Computed values

Compound, Symmetry, Functional, Volume [Å³ per atom]
ordered Ta0.5Nb0.5SbO5, Pm, PET-MAD-S 1.6 (machine-learned potential), 14